First-principles data

crystal & case & theory & remark & segregation energy from the film's middle (negative if favorable) [eV per Hf] \\
\hline
free-standing slab model of the anatase (I41/amd) TiO2 (101) surface containing 6 cation layers & 2×1 cell, bare, doped with 1 Hf for Ti per 39 Å² cell, dopants in the outermost cation layer & one-shot HSE06 on r²SCAN+rVV10 orbitals and geometries & the same calculation in r2SCAN+rVV10 missed its lab check & -0.082 \\